DFT results

Compound; Space group; Functional; Volume [Å³/atom]
ordered PbTe0.75Se0.25; R3m; PBEsol; 32.6